Computed values

formula  symmetry  method  formation energy per atom [eV/atom]
BaRu<sub>2</sub>BiP  I4mm  DFT (r2SCAN)  -0.63